Simulation summary

Q: What does HSE06 give for KLiS [P4/nmm]?
A: The theoretical band gap is 4.2 eV.

Task: estimate the HSE06+D3(BJ) result for WReS3Te [P3m1] (+2.25% shear strain between [0001] and [1-100]).
Answer: theoretical band gap 0.0 eV